1. a perfect crystal of fcc Cu, pulled normal to (113) at 0 K with the lateral lattice held and no shear, in its smallest cell, which allows no slip, tension positive: GGA-PBEsol normal stress (at 31.5% strain) 24.0 GPa, normal stress (at 33% strain) 24.0 GPa, normal stress (at 36% strain) 23.9 GPa, normal stress (at 39% strain) 23.6 GPa
2. Re substituting for Mo at the Σ5 (310)[001] symmetric tilt grain boundary in bcc Mo, one Re atom per 0.31 nm² of boundary, pulled along its normal at 0 K with the lateral lattice held, 52-site bicrystal 5.2 Å across at its narrowest with boundaries 13 Å apart, strain counted from the clean bicrystal's length, tension positive: r²SCAN (remark: not fully relaxed) normal stress (at 15% strain) 19.2 GPa
3. Σ9 (114)[1-10] symmetric tilt grain boundary in bcc W, uniaxial strain along the GB normal at 0 K with no lateral strain, 34-site bicrystal supercell, shortest dimension 4.5 Å, 13 Å between GBs, E$_{cut}$ = 520 eV, zero strain at the clean bicrystal length, positive in tension: GGA-PBEsol (remark: not fully relaxed) normal stress (at 15% strain) 23.1 GPa
4. Hg substituting for Al at the Σ5 (210)[001] symmetric tilt grain boundary in fcc Al, one Hg atom per 0.18 nm² of boundary, pulled along its normal at 0 K with the lateral lattice held, 32-site bicrystal 4.0 Å across at its narrowest with boundaries 15 Å apart, strain counted from the clean bicrystal's length, tension positive: GGA-PBEsol normal stress (at 0% strain) -2.1 GPa, normal stress (at 3% strain) 1.1 GPa, normal stress (at 6% strain) 3.6 GPa, normal stress (at 9% strain) 5.5 GPa, normal stress (at 12% strain) 7.0 GPa, normal stress (at 15% strain) 7.8 GPa
5. Σ3 (111)[1-10] symmetric tilt grain boundary in CsCl-type IrAl, uniaxial strain along the GB normal at 0 K with no lateral strain, 32-site bicrystal supercell, shortest dimension 4.2 Å, 14 Å between GBs, E$_{cut}$ = 450 eV, zero strain at the clean bicrystal length, positive in tension: RPBE normal stress (at 0% strain) 0.1 GPa, normal stress (at 3% strain) 8.7 GPa, normal stress (at 6% strain) 14.9 GPa, normal stress (at 9% strain) 19.5 GPa, normal stress (at 12% strain) 22.7 GPa, normal stress (at 15% strain) 24.8 GPa
6. Σ5 (310)[001] symmetric tilt grain boundary in fcc Ag, uniaxial strain along the GB normal at 0 K with no lateral strain, 40-site bicrystal supercell, shortest dimension 4.1 Å, 13 Å between GBs, E$_{cut}$ = 450 eV, zero strain at the clean bicrystal length, positive in tension: GGA-PBEsol normal stress (at 14.25% strain) 11.1 GPa
7. perfect crystal of fcc Ir, tension normal to (113) at 0 K, lateral lattice fixed, no shear, smallest cell so no slip is possible, tensile stress positive: r²SCAN normal stress (at 0% strain) 0.1 GPa, normal stress (at 3% strain) 17.9 GPa, normal stress (at 6% strain) 31.2 GPa, normal stress (at 9% strain) 40.7 GPa, normal stress (at 12% strain) 47.1 GPa, normal stress (at 15% strain) 50.7 GPa
8. a perfect crystal of hcp Ru, pulled normal to (10-12) at 0 K with the lateral lattice held and no shear, in its smallest cell, which allows no slip, tension positive: r²SCAN normal stress (at 14.25% strain) 40.7 GPa, normal stress (at 15% strain) 40.3 GPa, normal stress (at 18% strain) 38.5 GPa, normal stress (at 21% strain) 37.7 GPa